Computed values

At the r2SCAN+rVV10 level, one HF molecule in amorphous SiCN:H with a hydrogen content of 39 at.% (simulation cell Si36N22C28H54) (at one cell's lowest site, centred 1.75 Å from the nearest atom of the undisturbed glass, closest contact H to N 1.49 Å) (remark: not checked against measurements; the glass is a bond-switching model; for the intact gas, which may also react with the glass) shows a solution energy (from the free gas, negative if bound) of -0.80 eV and a zero-point correction to the solution energy of 0.05 eV.
At the CCSD(T)//PBE0-D3(BJ) level, the gas-phase reaction GeH3(vinyl) → GeH4 + C2H2 (remark: not checked against measurements) shows a reaction enthalpy at 298 K of 154.0 kJ/mol.